Calculated properties

Within r²SCAN, LaY5Ta2O14 (C2/m) (remark: doubtful: the cell and its end members may not have kept one structure) is found to have a La₃TaO₇–Y₃TaO₇ mixing energy (Cmcm endmembers as reference) of -18.48 meV atom⁻¹.